{"compound": "K2LiInAs2", "space_group": "Cmce", "method": "HSE06 hybrid DFT", "calculated Eg [eV]": 1.4}